We ran r2SCAN meta-GGA on the (101) surface of Mg4SnSb (P4/mmm) (11.8 Å film) and found that its theoretical bandgap is 0.00 eV. We ran HLE17 on Cu₂CdGeSSe₃ (Cm, no. 8) and found that its theoretical bandgap is 0.67 eV. We ran HSE06 hybrid DFT on orthorhombic sodium thioarsenate (Pmn2<sub>1</sub>) and found that its theoretical bandgap is 3.49 eV. When the (010) surface of LuYO4 (Cm) (3.6 Å film) is calculated with HSEsol+SOC, the theoretical bandgap is 4.06 eV. When the (10-10) surface of LiOsF6 (R-3) (4.6 Å film) is calculated with HISS, the theoretical bandgap is 4.14 eV. When a sheet of TeAsCl (P63mc) (3 layers) is calculated with HSE06+D3(BJ), the theoretical bandgap is 0.00 eV. When the (11-20) facet of trigonal Ru-Rh-Co compound RuRh<sub>3</sub>Co<sub>2</sub> (P3m1) (4.0 Å thick film) is calculated with HSE06 hybrid DFT, the theoretical bandgap is 0.00 eV. When the (10-10) surface of TiNi2 (P63/mmc) (12.2 Å film) is calculated with HSE06 hybrid DFT, the theoretical bandgap is 0.00 eV. When the (100) surface of GaAl2As3 (Pmn21) (4.0 Å film) is calculated with TASK, the theoretical bandgap is 2.79 eV. We ran optPBE-vdW on tetragonal Nb-Pd-Zn compound NbPd<sub>3</sub>Zn<sub>2</sub> (P4/mmm) and found that its theoretical bandgap is 0.00 eV. When a (100) slab of Fe-Co-Pd-Ni compound Fe<sub>2</sub>CoPdNi<sub>2</sub> (≈11-Å-thick layer with the outermost Ni substituted by Mn, indices in the ordered crystal's lattice basis) is calculated with HSE12s, the theoretical bandgap is 0.00 eV. When MgIrRhAl (F-43m) is calculated with HSE12s, the theoretical bandgap is 0.00 eV. We ran PBEsol+D3(BJ) on trigonal Mg<sub>5</sub>CdSSe<sub>5</sub> (P31m) and found that its theoretical bandgap is 2.45 eV. When the (10-10) facet of trigonal cesium calcium cadmium iodide (Cs<sub>2</sub>CaCdI<sub>6</sub>) (P-3m1) (7.1 Å thick film) is calculated with HSE06 hybrid DFT, the theoretical bandgap is 3.71 eV. We ran HSE06 hybrid DFT on trigonal Hf<sub>3</sub>Zr<sub>6</sub>Ti<sub>3</sub>Fe<sub>2</sub>Se<sub>4</sub> (P31m) and found that its theoretical bandgap is 0.00 eV. When the (100) facet of monoclinic iridium bismuth antimonide (IrBiSb) (P2<sub>1</sub>/c) (18.3 Å thick film) is calculated with DFT (PBEsol), the theoretical bandgap is 0.00 eV.